First-principles data

We ran PBEsol on Ta₃MoAs₃P (0 1 0) (Cm) (6.7 Å film) and found that its surface energy γ is 2.5 J m-2.
When the (100) surface of RbAuS2 (Cmcm) (8.5 Å film) is calculated with PET-OMAD-S (machine-learned potential), the surface energy γ is 0.2 J m-2.
When Ti₃In (1 1 1) (Pm-3m) (9.5 Å film) is calculated with r²SCAN, the surface energy γ is 1.8 J m-2.
When ordered LiBr₀.₅I₀.₅ (0 1 0) (Cm) (4.3 Å film) is calculated with r2SCAN+D3(BJ)-ATM (remark: doubtful: it includes the strain energy of another functional's geometry), the surface energy γ is 0.2 J m-2.
We ran PBEsol on YAgS₂ (1 0 0) (C2/m) (13.0 Å film) and found that its surface energy γ is 0.4 J m-2.
When AgSbS₂ (1 0 0) (P2/c) (9.8 Å film) is calculated with LDA (remark: doubtful: it includes the strain energy of another functional's geometry), the surface energy γ is 0.3 J m-2.
When MgIr₂In (1 1 0) (Fm-3m) (11.1 Å film) is calculated with HISS (remark: doubtful: it includes the strain energy of another functional's geometry), the surface energy γ is 2.0 J m-2.
We ran PBEsol on Sr₄Mg₅La (1 1 0) (P4/mmm) (8.6 Å film) and found that its surface energy γ is 0.6 J m-2.